{"compound": "melt-quenched amorphous InGaZnO4 (quench rate 3 K/ps)", "system": "O atom (bonded to 2 In and 2 Ga; 2.61 Å from the defect) at an O vacancy (charge 0; the missing O was bonded to 1 In and 2 Ga; nearest metals Ga at 1.7 Å, In at 1.9 Å, Ga at 2.4 Å, In at 3.3 Å and Ga at 3.4 Å)", "method": "LAK on r²SCAN geometries", "remark": "such values missed their lab check; a learned potential made the glass", "quadrupole coupling C_Q of ¹⁷O [MHz]": -4.03}